First-principles data

DFT-PBEsol run on intermetallic Sc5CoGa4 [P4/mmm] finished: computed bandgap energy = 0.00 eV
r2SCAN+D4 run on CaFAt [P4/nmm], isolated sheet, 3 ML finished: E_vac − E_CBM = 2.23 eV